First-principles data

Formula & Symmetry & Case & Method & Longitudinal elastic modulus (AMSET input) [GPa] \\
\hline
AgCd$_2$GaSe$_2$S$_2$ & Cm & temperature: 600, carriers: electrons, doping: 19 & strained cells' stresses (r²SCAN+rVV10) & 73 \\
NaSb$_3$O$_4$Br$_2$ & Amm2 & - & strained cells' stresses (r²SCAN+rVV10) & 101 \\
bismuth gallium sulfide (BiGa$_2$S$_4$) & P4/nnc & temperature: 600, bands: hse06, carriers: electrons, doping: 19 & strained cells' stresses (r²SCAN+rVV10) & 58 \\
Cu2ZnSiTe4 & I-4 & temperature: 600, bands: hse06, carriers: electrons, doping: 19 & strained cells' stresses (r²SCAN+rVV10) & 97 \\